Simulation summary

crystal, case, method, remark, ΔE_rxn (separated reactants → separated products) [eV]
"threefold-coordinated Ge atom with one dangling bond and three Ge neighbours, near the interface between GeO2 and Ge(110)", "0.8 Å into the Ge from interface 2, total charge 0, reaction: Ge• + H2 → Ge-H + H", RPBE, one path at one site in one model; not checked against measurements, 1.86
a Si dangling bond (backed by three Si) near the interface of Al2O3 on Si(001), "0.5 Å into the Si from interface 2, the lower (001) face of Si against Al2O3, total charge 0, reaction: Si• + H2 → Si-H + H", RPBE, one path at one site in one model; the same calculation in HSE06 missed its lab check, 1.25
a Si dangling bond (backed by three O) near the interface of SiO2 on Si0.5Ge0.5(001) strained to Si, "3.6 Å into the amorphous SiO2 from interface 2, total charge 0, reaction: Si• + HF → Si-F + H", HSE06, one path at one site in one model; not checked against measurements, -0.99